Calculated properties

Within r²SCAN, tantalum diffusion along the (10-12)[1-210] symmetric tilt grain boundary in hexagonal close-packed ruthenium (remark: this method missed its lab check) is found to have a segregation energy from its most stable site in bulk Ru (negative if bound) of -0.51 eV.
Within RPBE+D4, W diffusion along the coincidence interface of Ru(0001) with two sheets of graphene (graphene strained by -1% and -1% to fit a 13:16 surface-cell match at 13.9° rotation) (remark: the same calculation in r2SCAN missed its lab check; an idealized interface; its electronic state is unsure; its dispersion energy is unsure) is found to have a segregation energy from its most stable site in bulk Ru (negative if bound) of -0.38 eV.
Within RPBE, S diffusion along the coincidence interface of Ru(0001) with N-terminated TiN(111) (matched at 16:13 surface cells, rotated by 13.9°, TiN strained by 0.3% and 0.3%) (remark: the same calculation in r2SCAN missed its lab check; an idealized interface) is found to have a segregation energy from its most stable site in bulk Ru (negative if bound) of -1.83 eV.
Within RPBE, N diffusion along the coincidence interface of Ru(0001) with β-Si3N4(0001) (matched at 25:3 surface cells, rotated by 30°, Si3N4 strained by 2.6% and 2.6%) (remark: the same calculation in r2SCAN missed its lab check; an idealized interface) is found to have a segregation energy from its most stable site in bulk Ru (negative if bound) of -2.19 eV.